Computed values

RPBE + transition-state theory with a kT/h prefactor gives a Si-centred dangling bond with mixed Si₂Ge back-bonding near SiO2 on Si-strained Si0.5Ge0.5(001) (0.8 Å into the Si0.5Ge0.5 from interface 2, total charge 0, reaction: Si• + HCl → Si-Cl + H) (remark: one path at one site in one model; a route with other bond changes is lower; the released atom ends up bonded, not free; more than one step, with one saddle converged; not checked against measurements) a base-10 logarithm of the zero-point-corrected forward rate in s⁻¹ at 125 °C of 10.8, a base-10 logarithm of the zero-point-corrected forward rate in s⁻¹ at 400 °C of 11.9, a log10(k_reverse [s⁻¹]) at 125 °C, incl. ZPE of -1.3 and a log10(k_reverse [s⁻¹]) at 400 °C, incl. ZPE of 4.7.
HSE06 + transition-state theory with a kT/h prefactor predicts that an N vacancy near the interface of SiO2 on the polar faces of Al0.25Ga0.75N (0.7 Å into the Al0.25Ga0.75N from interface 2, the N face, (000-1), of Al0.25Ga0.75N against SiO2, total charge +1, reaction: among the atoms of the N vacancy + H2, a step that breaks Al-H, Ga-H, Ga-H and Si-H and forms Al-H, Ga-H, Ga-H and Si-H) (remark: one path at one site in one model; a more direct path may be much lower; not checked against measurements) has a base-10 logarithm of the zero-point-corrected forward rate in s⁻¹ at 125 °C of -21.8, a base-10 logarithm of the zero-point-corrected forward rate in s⁻¹ at 400 °C of -7.4, a log10(k_reverse [s⁻¹]) at 125 °C, incl. ZPE of -21.8 and a log10(k_reverse [s⁻¹]) at 400 °C, incl. ZPE of -7.4.
r²SCAN + transition-state theory with a kT/h prefactor predicts that an N dangling bond (backed by two Si) near the interface of Si3N4 on Si(001) (3.0 Å into the amorphous Si3N4 from interface 1, total charge 0, reaction: N-H + H′2 → N-H′ + HH′) (remark: one path at one site in one model; not checked against measurements) has a base-10 logarithm of the zero-point-corrected forward rate in s⁻¹ at 125 °C of -12.3 and a base-10 logarithm of the zero-point-corrected forward rate in s⁻¹ at 400 °C of -1.8.
r²SCAN + transition-state theory with a kT/h prefactor predicts that oxygen vacancy near the a-Hf0.5Zr0.5O2/a-SiO2 interface (1.9 Å into the amorphous SiO2 from interface 1, total charge 0, reaction: Si-Si + H2 → Si-H + H-Si) (remark: one path at one site in one model; may include a change elsewhere in the stack; not checked against measurements) has a base-10 logarithm of the zero-point-corrected forward rate in s⁻¹ at 125 °C of -21.4, a base-10 logarithm of the zero-point-corrected forward rate in s⁻¹ at 400 °C of -7.2, a log10(k_reverse [s⁻¹]) at 125 °C, incl. ZPE of -11.8 and a log10(k_reverse [s⁻¹]) at 400 °C, incl. ZPE of -1.5.